{"compound": "Ge2SiC2", "space_group": "Ima2, #46", "method": "r²SCAN", "density of states within about 0.2 eV of the Fermi level [states/eV per atom]": 0.300}
{"compound": "ordered ReS0.5Se0.5Te", "space_group": "P3m1, #156", "method": "LDA+SOC", "density of states within about 0.2 eV of the Fermi level [states/eV per atom]": 0.861}
{"compound": "MnFe2Pt2Pd5", "space_group": "P4mm, #99", "method": "r2SCAN+rVV10", "density of states within about 0.2 eV of the Fermi level [states/eV per atom]": 0.760, "spin polarisation near the Fermi level [%]": -43.95, "largest spin moment on one atom [μB]": 4.027}
{"compound": "Pt2Cu3Au3", "space_group": "P2/m", "method": "LDA", "density of states within about 0.2 eV of the Fermi level [states/eV per atom]": 0.403}
{"compound": "V2CrS4Se2", "space_group": "P3m1, #156", "method": "rev-vdW-DF2", "density of states within about 0.2 eV of the Fermi level [states/eV per atom]": 0.504, "spin polarisation near the Fermi level [%]": -29.25, "largest spin moment on one atom [μB]": 0.691}
{"compound": "A15 Cr3Os", "method": "GAM", "remark": "doubtful: the average over energy may be far from the value at the Fermi level itself, and can even change the other way", "density of states within about 0.2 eV of the Fermi level [states/eV per atom]": 1.399}
{"compound": "BaIn4Sb2", "space_group": "C2/m, #12", "method": "GGA-PBEsol", "density of states within about 0.2 eV of the Fermi level [states/eV per atom]": 0.307}
{"compound": "MgCdSe2", "space_group": "P4/mmm", "method": "AM05", "density of states within about 0.2 eV of the Fermi level [states/eV per atom]": 0.154, "mean Fermi velocity [10⁵ m/s]": 3.293}
{"compound": "TiPdCuIn", "space_group": "F-43m, #216", "method": "LAK", "density of states within about 0.2 eV of the Fermi level [states/eV per atom]": 0.498, "mean Fermi velocity [10⁵ m/s]": 3.492}
{"compound": "AgAl2Se4", "space_group": "P-42m, #111", "system": "using the AgAl2Te4 cell parameters", "method": "AM05", "density of states within about 0.2 eV of the Fermi level [states/eV per atom]": 0.873}
{"compound": "Pt4Co2PdNi", "space_group": "Amm2", "method": "HSE06", "density of states within about 0.2 eV of the Fermi level [states/eV per atom]": 0.402, "spin polarisation near the Fermi level [%]": -20.01, "largest spin moment on one atom [μB]": 2.446}
{"compound": "BaPt2Sb2", "space_group": "I4/mmm, #139", "method": "SG4", "density of states within about 0.2 eV of the Fermi level [states/eV per atom]": 0.444}